compound & symmetry & theory & result \\
\hline
MgRh6Ge4 & P-6m2 & r²SCAN & volume 15.1 Å³ per atom \\
cadmium metaarsenate & P$\bar{3}$1m, #162 & r2SCAN+rVV10 & mean electron effective mass 0.29 electron masses \\